Simulation summary

r2SCAN gives Hf2Mn17 (space group P1) a nearest-neighbour spacing d(Mn–Mn) of 2.43 angstrom and a nearest-neighbour Hf–Mn distance of 3.00 angstrom.

r2SCAN gives V6FeIr (space group Pm-3) a nearest-neighbour spacing d(V–V) of 2.32 angstrom, a nearest-neighbour V–Fe distance of 2.62 angstrom and a nearest-neighbour V–Ir distance of 2.64 angstrom.